DFT results

* trigonal GaInPSb (No. 156): r²SCAN+SOC DOS within ~0.2 eV of E_F 0.093 states/eV per atom
* rhombohedral Al3AuSc2 (No. 166): GGA-PBEsol intrinsic resistivity at 300 K 20.6 micro-ohm cm
* tetragonal Br5ClRb2Zr (No. 107): r²SCAN+rVV10+SOC directional harmonic mean hole mass ⟨1/m_h*⟩⁻¹ 1.018 m_e
* CaClI (C2/m), at 1.5 GPa: r²SCAN+D3(BJ) V/N 31.8 Å³ per atom
* tetragonal Br4CsH2Rb (No. 97), at the lattice parameters of CsRbH2Cl4: r²SCAN average nearest-neighbor distance ⟨d_NN⟩ 2.133 Å, avg. 1NN shell distance (Br site) 1.687 Å
* Ba3Ti2O6 (I4/mmm): HSE DOS within ~0.4 eV of E_F 0.216 states/eV per atom
* orthorhombic AlNiSc2 (No. 25): LDA DOS within ~0.2 eV of E_F 0.565 states/eV per atom, average band velocity magnitude at E_F 3.182 10⁵ m/s
* W2B (I4/mcm), +4.5% uniaxial strain along [100], other dimensions held: HSE DOS within ~0.2 eV of E_F 0.425 states/eV per atom, strain-induced change in total energy 41.42 meV per atom, uniaxial stress (+ tensile, − compressive) 22.90 GPa
* hexagonal NiPdV (No. 187): HSE V/N 12.7 Å³ per atom
* Mg4HgO5 (I4/m): PET-MAD-S 1.6 (machine-learned potential) V/N 10.5 Å³ per atom
* tetragonal CaGe2MgP4 (No. 82): GGA-PBEsol V/N 22.1 Å³ per atom
* tetragonal AlAs2Ga2P (No. 119): LDA elastic stiffness coefficient c13 59.83 GPa, elastic stiffness coefficient c33 123.2 GPa, elastic stiffness coefficient c44 58.03 GPa, Poisson's ratio from the Hill-averaged bulk and shear moduli 0.262, empirical Vickers hardness estimate 6.907 GPa, polycrystalline P-wave velocity 5.645 km/s
* monoclinic C4N2TiV5 (No. 5): r²SCAN V/N 9.0 Å³ per atom
* triclinic AgO4S (No. 2), +3% (010) biaxial strain: r²SCAN V/N 14.1 Å³ per atom
* trigonal SeSnTe (No. 164), +1.5% (0001) biaxial strain: HSE computed E_gap 0.00 eV
* Li3Lu2ScPt3Pb3 (Imm2): r²SCAN theoretical density 12.09 g cm⁻³, average nearest-neighbor distance ⟨d_NN⟩ 2.850 Å, a-axis length 4.719 Å, lattice parameter b 14.15 Å, unit-cell parameter c 6.670 Å, avg. 1NN shell distance (Pb site) 2.978 Å
* orthorhombic GaN3Sc2 (No. 71), +2.4% (001) biaxial strain: GGA-PBEsol strain-induced change in total energy 16.82 meV per atom, average in-plane stress (σ_xx + σ_yy)/2 (tensile > 0) 10.54 GPa
* tetragonal Cl4CuGa (No. 82), (001) in-plane biaxial strain of +2%, no out-of-plane cell relaxation: MACE-MPA-0 (machine-learned potential) (remark: doubtful: it relaxed to a cell whose proportions differ from the given one's by over 8%) strain-induced change in total energy 0.820 meV per atom, average in-plane stress (σ_xx + σ_yy)/2 (tensile > 0) 0.206 GPa
* rhombohedral C3GeSi6 (No. 160): GFN1-xTB (tight binding) bulk elastic modulus 118 GPa
* orthorhombic AlFeRe2 (No. 47): HSE (remark: doubtful) V/N 14.0 Å³ per atom
* rhombohedral La2PdTe (No. 166): r²SCAN+rVV10 V/N 31.0 Å³ per atom
* orthorhombic CaO2 (No. 63), +1.5% (001) biaxial strain: HSE maximum first-shell bond length around calcium 2.427 Å, strain along the (001) plane normal -0.662 %
* orthorhombic HfMg5 (No. 65): GGA-PBEsol bulk elastic modulus 48 GPa
* tetragonal Au4Pt (No. 87), -0.75% (100) biaxial strain: PET-OMAD-S (machine-learned potential) V/N 16.4 Å³ per atom